DFT results

| crystal | space group | system | functional | result |
|---|---|---|---|---|
| rhombohedral NbV2C2 (niobium vanadium carbide) | R-3m, no. 166 | - | PBEsol+DMFT at 600 K with a fixed double counting | spectral weight on magnetic ions normalised to the total at the poorer edge of the DMFT energy gap, assigned 0 if there is no gap or a broad band sets it 0.00 % |
| rhombohedral InSbS (0001) | R-3m, no. 166 | - | r2SCAN+rVV10 | specific surface energy 0.13 J m-2 |
| monoclinic Mg3Te2Se | Cc, no. 9 | - | r2SCAN+rVV10 | magnetic moment per atom 0.00 μB/atom |
| monoclinic Ru2OBr2Cl4 | C2/m, no. 12 | - | r2SCAN+rVV10 | ρ 4.34 g/cm³; E_coh per atom 3.43 eV atom⁻¹ |
| Y2Ge | Cmcm | - | r²SCAN | volume 26.1 Å^3/atom |
| orthorhombic Tc9Ge (technetium germanide) | Amm2, no. 38 | - | r²SCAN | incompressibility 303 GPa |
| orthorhombic CsHgBi intermetallic | Cmcm, no. 63 | - | r²SCAN | volume 47.8 Å^3/atom |
| monoclinic Sr2WO4S | P21/c, no. 14 | - | r²SCAN | ρ 4.90 g/cm³; decomposition energy (negative if stable) 102 meV per atom; E_coh per atom 5.92 eV atom⁻¹ |
| monoclinic Ba3CS | C2, no. 5 | - | r²SCAN | volume 40.4 Å^3/atom |
| monoclinic Ba2O(O2) | C2/m, no. 12 | - | r²SCAN | ρ 5.63 g/cm³; E_coh per atom 4.87 eV atom⁻¹ |
| D019 Mn3Ga | P63/mmc | - | PBEsol+DMFT at 600 K with a fixed double counting | spectral weight on magnetic ions normalised to the total at the poorer edge of the DMFT energy gap, assigned 0 if there is no gap or a broad band sets it 0.00 %; DMFT lasting moment m averaged over the Mn sites 3.30 Bohr magnetons |
| LiMgZnCoMn2O8 | Pmn21 | - | r2SCAN+U | ΔV/V0 on Li insertion (V0 = volume of the Li-free host) -0.1 %; mean deinsertion voltage from the starting composition to the Li-free host 4.81 V; mean binding energy Eb of the Li atoms 4.81 eV; energy above the convex hull of competing phases for the host emptied of all lithium 73 meV per atom; largest linear strain after removal of all lithium 0.8 % |
| monoclinic KTlBiF6 (potassium thallium bismuth fluoride) | Pc, no. 7 | - | GW (G0W0 from HSE06) | calculated VBM–CBM gap 5.33 eV |
| trigonal MgNb3Mn3Be5 intermetallic | P3m1, no. 156 | double counting: fixed, bands: r2scan, kelvin: 600 | r2SCAN+DMFT at 600 K with a fixed double counting, paramagnetic | Eg (DMFT, paramagnetic) 0.0 eV; correlation-induced mass enhancement calculated with DMFT 1.20; Sommerfeld constant per formula unit calculated within DMFT 16.8 mJ/(mol K²); largest long-lived local moment along one axis in paramagnetic DMFT 0.20 Bohr magnetons; largest equal-time local moment ⟨m_z²⟩^(1/2) from dynamical mean-field theory (DMFT) 1.93 Bohr magnetons |
| tetragonal CoInIrS4 (cobalt indium iridium sulfide) | P4122, no. 91 | - | r2SCAN+rVV10 | volume 19.0 Å^3/atom |
| monoclinic Cu5AlSi (copper aluminum silicide) | C2/m, no. 12 | - | r²SCAN | ρ 7.23 g/cm³; E_coh per atom 4.06 eV atom⁻¹; electronic density of states at the Fermi level N(EF) 0.267 per eV per atom |
| Hf6Ge | Cm | - | r²SCAN | volume 21.1 Å^3/atom |
| monoclinic zinc aluminum sulfide | Cc, no. 9 | - | r²SCAN | magnetic moment per atom 0.00 μB/atom |
| Hf3Sb | Pm-3n | - | r²SCAN | shear modulus G 30.6 GPa; E 84.5 GPa |
| triclinic LaSc2NbS6 (lanthanum scandium niobium sulfide) | P-1, no. 2 | - | r2SCAN+rVV10 | maximum on-site magnetic moment 0.40 Bohr magnetons; magnetization 0.00 T; energy of the lowest non-ferromagnetic order relative to the ferromagnetic state -7 meV per magnetic atom |
| KMnO4 | Pnna | - | r²SCAN | magnetic moment per atom 0.00 μB/atom |
| Hg2SnS4 | P-42m | (112) surface | r2SCAN+rVV10 | specific surface energy 0.43 J m-2 |
| tetragonal Y2CdS4 (yttrium cadmium sulfide) | I-4m2, no. 119 | (101) surface | r2SCAN+rVV10 | specific surface energy 0.88 J m-2 |
| trigonal FeWCl6 (iron tungsten chloride) | P-31m, no. 162 | - | r2SCAN+U+rVV10 | E_form -1.05 eV atom⁻¹ |